Simulation summary

We ran r2SCAN+rVV10 on amorphous La0.53Al0.29Sr0.18O1.097N0.209 (remark: a learned potential made the glass; this method failed its lab check; its conductivities tend to be low) and found that its Allen-Feldman thermal conductivity at 300 K is 0.694 W/(m K) and its coefficient of thermal diffusivity at 300 K is 0.343 mm²/s.
When amorphous Si50C50 (at.%, density 2.86 g/cm³) is calculated with r2SCAN+rVV10 (remark: a learned potential made the glass; this method failed its lab check; its conductivities tend to be low), the Allen-Feldman thermal conductivity at 300 K is 1.51 W/(m K) and the coefficient of thermal diffusivity at 300 K is 0.712 mm²/s.
When amorphous (ZrO2)0.91(HfO2)0.09 is calculated with r2SCAN+rVV10 (remark: a learned potential made the glass; this method failed its lab check; its conductivities tend to be low), the Allen-Feldman thermal conductivity at 300 K is 1.06 W/(m K) and the coefficient of thermal diffusivity at 300 K is 0.410 mm²/s.
We ran r2SCAN+rVV10 on amorphous Zr57Hf43 oxide (remark: a learned potential made the glass; this method failed its lab check; its conductivities tend to be low) and found that its Allen-Feldman thermal conductivity at 300 K is 0.943 W/(m K) and its coefficient of thermal diffusivity at 300 K is 0.367 mm²/s.
We ran r2SCAN+rVV10 on amorphous 54HfO2·46TiO2 (remark: a learned potential made the glass; this method failed its lab check; its conductivities tend to be low) and found that its Allen-Feldman thermal conductivity at 300 K is 0.913 W/(m K) and its coefficient of thermal diffusivity at 300 K is 0.350 mm²/s.
When amorphous Si0.79Ca0.21O1.347N0.296 is calculated with r2SCAN+rVV10 (remark: a learned potential made the glass; this method failed its lab check; its conductivities tend to be low), the Allen-Feldman thermal conductivity at 300 K is 0.853 W/(m K) and the coefficient of thermal diffusivity at 300 K is 0.461 mm²/s.
We ran r2SCAN+rVV10 on amorphous Ge24As39Se37 (remark: a learned potential made the glass; this method failed its lab check; its conductivities tend to be low) and found that its Allen-Feldman thermal conductivity at 300 K is 0.168 W/(m K) and its coefficient of thermal diffusivity at 300 K is 0.117 mm²/s.
We ran r2SCAN+rVV10 on amorphous Ge22Sb22Te32Se24 (remark: a learned potential made the glass; this method failed its lab check; its conductivities tend to be low) and found that its Allen-Feldman thermal conductivity at 300 K is 0.149 W/(m K) and its coefficient of thermal diffusivity at 300 K is 0.119 mm²/s.
We ran r2SCAN+rVV10 on amorphous Si29C38H33 (density 2.379 g/cm³) (remark: a learned potential made the glass; this method failed its lab check; its conductivities tend to be low) and found that its Allen-Feldman thermal conductivity at 300 K is 1.02 W/(m K) and its coefficient of thermal diffusivity at 300 K is 0.500 mm²/s.
When amorphous La61Hf34Ta5 oxide is calculated with r2SCAN+rVV10 (remark: a learned potential made the glass; this method failed its lab check; its conductivities tend to be low), the Allen-Feldman thermal conductivity at 300 K is 0.766 W/(m K) and the coefficient of thermal diffusivity at 300 K is 0.335 mm²/s.
When amorphous Si88P12 oxide is calculated with r2SCAN+rVV10 (remark: a learned potential made the glass; this method failed its lab check; its conductivities tend to be low), the Allen-Feldman thermal conductivity at 300 K is 0.940 W/(m K) and the coefficient of thermal diffusivity at 300 K is 0.553 mm²/s.
We ran r2SCAN+rVV10 on amorphous 59.5SnO2·10.7In2O3·21.4SiO2·8.3Ga2O3 (remark: a learned potential made the glass; this method failed its lab check; its conductivities tend to be low) and found that its Allen-Feldman thermal conductivity at 300 K is 0.719 W/(m K) and its coefficient of thermal diffusivity at 300 K is 0.302 mm²/s.
When amorphous Hf55Zr45 oxide is calculated with r2SCAN+rVV10 (remark: a learned potential made the glass; this method failed its lab check; its conductivities tend to be low), the Allen-Feldman thermal conductivity at 300 K is 0.880 W/(m K) and the coefficient of thermal diffusivity at 300 K is 0.350 mm²/s.
When amorphous 66.3SiO2·20.5Al2O3·13.3MgO is calculated with r2SCAN+rVV10 (remark: a learned potential made the glass; this method failed its lab check; its conductivities tend to be low), the Allen-Feldman thermal conductivity at 300 K is 0.988 W/(m K) and the coefficient of thermal diffusivity at 300 K is 0.504 mm²/s.
We ran r2SCAN+rVV10 on amorphous 53.5Al2O3·21.9La2O3·24.6ZrO2 (remark: a learned potential made the glass; this method failed its lab check; its conductivities tend to be low) and found that its Allen-Feldman thermal conductivity at 300 K is 0.925 W/(m K) and its coefficient of thermal diffusivity at 300 K is 0.402 mm²/s.
We ran r2SCAN+rVV10 on amorphous 46Ga2O3·46.7ZnO·7.3SnO2 (remark: a learned potential made the glass; this method failed its lab check; its conductivities tend to be low) and found that its Allen-Feldman thermal conductivity at 300 K is 0.806 W/(m K) and its coefficient of thermal diffusivity at 300 K is 0.314 mm²/s.
When amorphous Ge21As14Sb27S38 is calculated with r2SCAN+rVV10 (remark: a learned potential made the glass; this method failed its lab check; its conductivities tend to be low), the Allen-Feldman thermal conductivity at 300 K is 0.176 W/(m K) and the coefficient of thermal diffusivity at 300 K is 0.123 mm²/s.
When amorphous Si27C57H16 (density 2.452 g/cm³) is calculated with r2SCAN+rVV10 (remark: a learned potential made the glass; this method failed its lab check; its conductivities tend to be low), the Allen-Feldman thermal conductivity at 300 K is 1.00 W/(m K) and the coefficient of thermal diffusivity at 300 K is 0.514 mm²/s.
We ran r2SCAN+rVV10 on amorphous 28.6Nb2O5·42.9HfO2·14.3La2O3·14.3TiO2 (remark: a learned potential made the glass; this method failed its lab check; its conductivities tend to be low) and found that its Allen-Feldman thermal conductivity at 300 K is 0.765 W/(m K) and its coefficient of thermal diffusivity at 300 K is 0.330 mm²/s.
When amorphous Si47C53 (density 2.746 g/cm³) is calculated with r2SCAN+rVV10 (remark: a learned potential made the glass; this method failed its lab check; its conductivities tend to be low), the Allen-Feldman thermal conductivity at 300 K is 1.40 W/(m K) and the coefficient of thermal diffusivity at 300 K is 0.670 mm²/s.
We ran r2SCAN+rVV10 on amorphous 74.2HfO2·15.1La2O3·10.7Al2O3 (remark: a learned potential made the glass; this method failed its lab check; its conductivities tend to be low) and found that its Allen-Feldman thermal conductivity at 300 K is 0.783 W/(m K) and its coefficient of thermal diffusivity at 300 K is 0.329 mm²/s.
We ran r2SCAN+rVV10 on amorphous As40Ge11Te49 (remark: a learned potential made the glass; this method failed its lab check; its conductivities tend to be low) and found that its Allen-Feldman thermal conductivity at 300 K is 0.132 W/(m K) and its coefficient of thermal diffusivity at 300 K is 0.105 mm²/s.
We ran r2SCAN+rVV10 on amorphous Ga16Ge18Te66 (remark: a learned potential made the glass; this method failed its lab check; its conductivities tend to be low) and found that its Allen-Feldman thermal conductivity at 300 K is 0.135 W/(m K) and its coefficient of thermal diffusivity at 300 K is 0.112 mm²/s.
We ran r2SCAN+rVV10 on amorphous Ge28Te48Se24 (remark: a learned potential made the glass; this method failed its lab check; its conductivities tend to be low) and found that its Allen-Feldman thermal conductivity at 300 K is 0.130 W/(m K) and its coefficient of thermal diffusivity at 300 K is 0.109 mm²/s.